- dissociative attachment process e + SnCl₂(AsH₃) → Cl⁻ + SnCl(AsH₃) in the gas phase: PBE0-D3(BJ)//ωB97X-D3(BJ) (remark: not checked against measurements) thermodynamic energy threshold E_thr at 0 K 0.42 eV
- wurtzite AlN with Sc on 16.7% of the cation sites, (0001) film at -3% biaxial strain, one quasi-random Al40Sc8N48 cell: PBEsol (remark: the same calculation in r2SCAN+rVV10 missed its lab check) optical dielectric constant normal to the c-axis 4.96, high-frequency dielectric constant parallel to the c axis 5.22
- α-quartz SiO2 (P3221), F on O's site next to a vacancy of O, charge 0, spin 1/2, about C1 symmetry, nucleus: O with 2 Si at 1.62 to 1.65 Å, 1.65 Å from the atom with the most spin, the lower in isotropic coupling's size of 2 such: r2SCAN on HSE06 geometries (remark: in a test radical the isotropic part was over 25% off the all-electron value) isotropic ¹⁷O hyperfine constant A_iso -15.2 MHz, axial component of the ¹⁷O hyperfine tensor, (A∥ − A_iso)/2 -11.0 MHz
- wurtzite aluminium nitride (P6₃mc), defect pair of a B substitutional on Al and an Al vacancy, most stable configuration of each charge state: DD-r2SCAN (remark: not checked against measurements) relaxation volume in charge state -1 with the Fermi level at the valence band maximum -6.1 Å³, defect relaxation volume in charge state -1 at EF = E_CBM -13.1 Å³, gradient of formation energy against tensile biaxial strain, (001) plane, charge -1, p-type limit (EF at VBM) -38 meV/%, dE_f/dε for uniaxial stress ∥ [100] (ε > 0 in tension, q = -1, EF = E_VBM, min. over orientations) -41 meV/%, strain coefficient of the formation energy (tension positive) for uniaxial loading along [100] with free lateral relaxation, most positive over orientations, charge -1, Fermi level at EV 10 meV/%
- electron-induced loss of a singly charged fluorine cation from gas-phase NbF₅(C₂H₄) leaving neutral NbF₄(C₂H₄) and 2 free electrons: B2GP-PLYP-D3(BJ)//ωB97X-D3(BJ) (remark: not checked against measurements) thermodynamic energy threshold E_thr at 0 K 22.58 eV
- first transition state in the aqueous oxidation of the Si-Si bond of Si(SiH3)(PH2)(OH)-SiH3 (a cluster model of silicon with phosphorus) by HO2⁻, 3 further explicit waters, etchant at 1 mol/L, multistep oxidation; at this point: Si-O forms: B3LYP-D4/C-PCM r(Si–Si_leaving) 2.346 Å, imaginary frequency magnitude 68 1/cm, interatomic distance r(Si-O) for the developing bond 2.428 Å, entering group–reaction centre–leaving group angle 81 deg
- tetragonal MgF₂ (magnesium difluoride) (P4₂/mnm), (101) cleavage, structure type: rutile, bulk interlayer distance at the cut: 1.00 Å, termination: F on each side: r2SCAN (remark: on a k-mesh that may miss the band edges) calculated Eg with the two halves rigidly pulled apart by 1.05 Å 6.69 eV, calculated Eg with the two halves rigidly pulled apart by 1.4 Å 6.37 eV, calculated Eg with the two halves rigidly pulled apart by 1.9 Å 6.14 eV, calculated Eg with the two halves rigidly pulled apart by 2.6 Å 6.09 eV, calculated Eg with the two halves rigidly pulled apart by 3.6 Å 6.19 eV
- P21/c HfO₂ co-doped with 6.25% Gd and 3.12% Si on the cation sublattice, charge-compensated by vacancies on 1.56% of O sites, fully relaxed, single Hf₂₉Gd₂SiO₆₃ SQS: HSE06 on r2SCAN+rVV10 geometries (remark: not checked against measurements) energy relative to the polar o-phase (Pca2_1) -56.9 meV per formula unit
- fluorine incorporated in place of oxygen in an amorphous oxide of In, Ga and Zn in the atomic ratio 10:1:1, charge -1, as a fluoride ion, with two electrons trapped near it, with F bonded to Ga at 1.91 Å, In at 2.28 Å, In at 2.35 Å: r2SCAN (remark: a learned potential made the glass; in a larger cell the conduction band may take its electrons) highest harmonic vibrational frequency of the defect atoms (host fixed) 435 1/cm, q_Bader of that F -0.81 e
- gas-phase reaction Mg(SiH3)2 → Mg(SiH3) + SiH3: PBE0-D3(BJ) Mg-Si internuclear distance to the outgoing ligand in the undissociated reactant 2.580 Å, summed Wiberg-Mayer bond order to the departing ligand 0.56, relaxed force constant of the cleaved bond, before cleavage 95 N/m, Q_Bader(L), L = leaving ligand, reactant geometry -0.70 e, De to unrelaxed fragments 247 kJ/mol
- triclinic ordered Hf₀.₅Zr₀.₅O₂ (P-1), N at an interstitial site, ordered alloy, chemical potentials referenced to the elemental phases: HSE06 (remark: a lower state may be missing; not checked against measurements) defect formation enthalpy with the Fermi energy at midgap 4.54 eV, most stable charge state with the Fermi level at midgap -1 e, formation energy (charge +3, Fermi level at VBM) -0.98 eV, formation energy (charge +2, Fermi level at VBM) 0.10 eV, formation energy (charge +1, Fermi level at VBM) 2.13 eV, formation energy (charge -1, Fermi level at VBM) 7.26 eV
- atomic I adsorbed on Si-terminated NiSi2(111): rev-vdW-DF2 adsorption zero-point energy difference, adsorbed minus free state 0.01 eV, net QTAIM charge on the adsorbate -0.43 e, work function change upon adsorption at one adsorbate per 1.15 nm² 0.17 eV, largest harmonic frequency of the adsorbed species 130 1/cm
- BN (F-43m), vanadium (V, which isn't a vacancy) on B's site, in its lowest form at each charge: r2SCAN (remark: not checked against measurements) relaxation volume in charge state -1 with the Fermi level at the valence band maximum 12.3 Å³, defect relaxation volume in charge state -1 at EF = E_CBM 11.8 Å³, gradient of formation energy against tensile biaxial strain, (001) plane, charge -1, p-type limit (EF at VBM) -473 meV/%, dE_f/dε for uniaxial stress ∥ [110] (ε > 0 in tension, q = -1, EF = E_VBM, min. over orientations) -257 meV/%, strain coefficient of the formation energy (tension positive) for uniaxial loading along [110] with free lateral relaxation, most positive over orientations, charge -1, Fermi level at EV -219 meV/%
- monoclinic hafnium(IV) oxide (P2₁/c), defect pair of a Zr substitutional on Hf and H at an interstitial site, spin-polarized, total moment 1 μB at charge state 0 and 0 μB at charge state -1, not the lowest-energy structure but a metastable one at charge state -1: DD-r2SCAN (remark: one charge is never the lowest (negative U); a lower electronic state was found; such values missed their lab check) vertical photoionization energy for electron emission from charge state -1 1.32 eV
- MgO (Fm-3m), C on Mg's site, charge -2, 2 unpaired electrons, C relaxed off the site, like an interstitial beside a vacancy: HSE06 on-site spring constant k_min of carbon in the most compliant direction 7.2 eV/Å², intermediate principal on-site spring constant k_mid of carbon 9.9 eV/Å², on-site force constant of C along the stiffest direction 43.2 eV/Å²
- amorphous In-Ga-Zn oxide (In:Ga:Zn = 1:3:2), O atom (neighbours Ga at 1.81 Å (which has 4 O), In at 2.11 Å (5 O), In at 2.34 Å (5 O); 2.06 Å from the defect) at an O vacancy (charge +2; the missing O was bonded to 1 In, 1 Ga and 1 Zn; nearest metals Zn at 1.7 Å, Ga at 2.0 Å, In at 2.3 Å, Ga at 2.6 Å and Ga at 2.8 Å), 1 eV broadening, energy scale calibrated to ZnO's measured peak: r2SCAN with half a core hole (remark: such values missed their lab check; a learned potential made the glass) oxygen K-edge XAS onset (0.25 Mb cross-section threshold) 531.40 eV, center of gravity of the O K-edge absorption from 528 to 548 eV 538.52 eV, 1st peak energy in O K-XANES (of 3 peaks) 533.9 eV, O K-edge NEXAFS peak energy (2nd peak out of 3) 536.3 eV, E_peak (O K-edge absorption, peak 3 of 3) 540.6 eV